## thermal ALD of CoSi2 on Co/Si-terminated CoSi2(110) from CoCp(CO)2, then Si3H8, doses: 10 Pa for 2 s then 100 Pa for 10 s, with 5 s purges
a mean-field microkinetic model on rev-vdW-DF2 (worse than guessing on published processes) results
remark: this model missed its lab check; the precursor already loosens a ligand as it lands; the model has no sink for the precursor's carbon, so any that stays limits growth; no growth of CoSi2, with solid C favoured; that may be false, as this functional puts deposition too far uphill
net Co growth per cycle (200 °C): 0.00 atoms/nm²
net Si growth per cycle (200 °C): 0.00 atoms/nm²
net Co growth per cycle (300 °C): 0.00 atoms/nm²
net Si growth per cycle (300 °C): 0.00 atoms/nm²
net Co growth per cycle (400 °C): 0.00 atoms/nm²
net Si growth per cycle (400 °C): 0.00 atoms/nm²

## thermal atomic layer deposition of Co on Co(0001) from CoH(PF₃)₄ and (CH₃)₃CNH₂, with CoH(PF₃)₄ dosed first, doses: 10 Pa for 2 s then 100 Pa for 10 s, with 5 s purges
a mean-field microkinetic model on r2SCAN+rVV10//rev-vdW-DF2 (worse than guessing on published processes) results
remark: this model missed its lab check; saturation is unsure, as dense layers rebuild the surface; no growth of Co, with solid C favoured; that may be false, as this functional puts deposition too far uphill
net Co growth per cycle (100 °C): 0.00 atoms/nm²
net Co growth per cycle (200 °C): 0.00 atoms/nm²
net Co growth per cycle (300 °C): 0.00 atoms/nm²
net Co growth per cycle (400 °C): 0.00 atoms/nm²

## thermal ALD of CoSi on Co/Si-terminated CoSi(100) from Co(iPr-amd)2, then SiH3N(CH3)2, doses: 10 Pa for 2 s then 100 Pa for 10 s, with 5 s purges, iPr-amd: N,N'-diisopropylacetamidinate
a mean-field microkinetic model on rev-vdW-DF2 (worse than guessing on published processes) results
remark: this model missed its lab check; growth from the precursor alone may be false; the precursor already loosens a ligand as it lands; the model has no sink for the precursor's carbon, so any that stays limits growth; no growth of CoSi, with solid C favoured; that may be false, as this functional puts deposition too far uphill
net Co growth per cycle (100 °C): 0.00 atoms/nm²
net Si growth per cycle (100 °C): 0.00 atoms/nm²
net Co growth per cycle (300 °C): 0.00 atoms/nm²
net Si growth per cycle (300 °C): 0.00 atoms/nm²
net Co growth per cycle (400 °C): 0.037 atoms/nm²
net Si growth per cycle (400 °C): 0.073 atoms/nm²